HSE06 on r2SCAN geometries gives an O atom (bonded to 3 In and 1 Ga; 2.97 Å from the defect) at interstitial H (charge -1; as a hydroxyl; nearest metals Zn at 2.4 Å, In at 2.5 Å, Zn at 2.7 Å, Zn at 2.7 Å and In at 2.9 Å) in amorphous In-Ga-Zn-O (In:Ga:Zn = 2:1:2) (remark: such values missed their lab check; a learned potential made the glass; metals trap two of the electrons, and in HSE06 such forms are almost never as stable as charge +1; includes a lasting rearrangement of the glass) an oxygen-17 quadrupolar coupling C_Q of 3.47 MHz. DFT (PBEsol) gives Be-doped rock-salt MgO (2 Be replacing Mg in 16 formula units) (one special quasirandom structure, (001) film biaxially strained by -2%, space group P1, pseudocubic a ≤ b) (remark: the same calculation in PBEsol on the r2SCAN+rVV10 structure missed its lab check) a high-frequency dielectric constant along a of 3.16, a relative permittivity at optical frequencies for E ∥ b of 3.19 and an optical dielectric constant along the c axis of 3.22. r2SCAN+rVV10 predicts that indium-doped ZrO₂, monoclinic P21/c polymorph, 12.5% cation-site substitution, 3.12% of O sites vacant as compensation (0 GPa, Zr₂₈In₄O₆₂ quasirandom supercell, single configuration) (remark: not checked against measurements) has a total energy difference with respect to the polar Pca2_1 polymorph of -30.2 meV per formula unit. rev-vdW-DF2//r2SCAN+rVV10 predicts that dicarbonyl(cyclopentadienyl)(ethyl)ruthenium adsorbed on SiOCH, modeled as methylated amorphous SiO₂ with 2.8 Si-CH₃ and 1.4 OH per nm² (1.45 nm² supercell) (remark: not checked against measurements; one patch of a glass that a learned potential made; the slab may have a lower form) has an energy change on adsorption of the intact molecule (negative if bound) of -0.70 eV. DFT (PBEsol) gives a single Ta adatom on hydroxylated α-Al2O3(0001), with 15.3 bridging OH per nm² (before reaction with the surface) (remark: the same calculation in r2SCAN+rVV10 missed its lab check; rests on an intact structure that is metastable against reacting with the surface) an E_bind vs. free atom (> 0 if bound) of 1.63 eV. r2SCAN+rVV10 gives MoOF4 adsorbed on a full inhibitor layer of (dimethylamino)trimethylsilane (bound by SiMe3(NMe2) → SiC5H14N* + ½ H2; 2.0 per nm²), less one molecule per cell, on bare W(110) (1.48 nm² cell) a shortest oxygen–tungsten distance, from the molecule to the surface of 1.98 angstrom, a shortest molybdenum–tungsten distance, from the molecule to the surface of 2.65 angstrom, a Δz of the precursor's Mo from the undisturbed layer's top heavy atom, positive above it of -2.8 angstrom and a net Bader charge on the adsorbed molecule of -2.01 e. r2SCAN with HSE06 band edges predicts that substitutional Ru on the Y site in rhombohedral YOF (R3̄m) has an E_ZPL (hole capture, initial charge -1) of 3.60 eV, a reorganization energy for hole capture by the q = -1 defect of 1.07 eV, an average phonon energy for hole capture in charge state -1 of 59 meV, a HR factor S, lower limit (h⁺ capture, charge state -1) of 18.0, a classical NMP hole-capture barrier (initial charge state -1) of 1.50 eV and a FWHM at 300 K of the luminescence from hole capture by a centre of charge -1 of 0.66 eV. LAK on r2SCAN geometries predicts that an O atom (bonded to 1 Ga and 2 Zn; 2.77 Å from the defect) at interstitial H (charge -1; as a hydroxyl; nearest metals Ga at 2.2 Å, In at 2.5 Å, Zn at 2.6 Å, Ga at 2.7 Å and Ga at 2.8 Å) in amorphous InGaZnO4 (cooled at 3 K/ps) (remark: such values missed their lab check; a learned potential made the glass; it may ionize in a larger cell; metals trap two of the electrons, and in HSE06 such forms are almost never as stable as charge +1; includes a lasting rearrangement of the glass) has an oxygen-17 quadrupolar coupling C_Q of 4.21 MHz.